DFT results

compound  system  theory  remark  segregation energy from the ninth to the sixth atomic layer, negative if favourable [eV]
H-covered Si(001)-2×1  neutral C atom on Si's site, 2.36 nm² cell  rev-vdW-DF2//r2SCAN+rVV10  r2SCAN+rVV10 missed its lab check  -0.03